Calculated properties

Boltzmann equation in the hybrid HSE06 run on CaV4O10 [Pmm2] (remark: without scattering by spins) finished: max/min LTC anisotropy at room temperature (DFT-HSE06 + BTE) = 4.08, κL along the lowest-κ direction at room temperature (HSE06, BTE) = 1.53 W/(m·K), orientation-averaged phonon thermal conductivity at room temperature calculated with the HSE06 hybrid functional = 3.89 W/(m·K)
Boltzmann equation in the hybrid HSE06 run on Mg2GaCr3S8 [R-3m] (remark: without scattering by spins) finished: max/min LTC anisotropy at room temperature (DFT-HSE06 + BTE) = 1.07, κL along the lowest-κ direction at room temperature (HSE06, BTE) = 10.67 W/(m·K), orientation-averaged phonon thermal conductivity at room temperature calculated with the HSE06 hybrid functional = 11.2 W/(m·K)